First-principles data

ZrAgSn in I4mm, on the lattice of ZrAgAl by OFR2 => density of states within about 0.2 eV of the Fermi energy 0.512 states/eV per atom, Fermi velocity averaged over the Fermi surface 4.914 10⁵ m/s
AuIrFe2 in C2/m, no. 12 by PET-OMat-S (machine-learned potential) => highest Gamma-point phonon wavenumber of the calculated cell 228.8 cm⁻¹
WV in P4/nmm, no. 129 by optPBE-vdW => density of states within about 0.2 eV of the Fermi energy 0.883 states/eV per atom, Fermi velocity averaged over the Fermi surface 4.989 10⁵ m/s
ordered In0.6Ga0.4As0.4P0.6 in R3m, no. 160 by HISS => calculated E_g 1.08 eV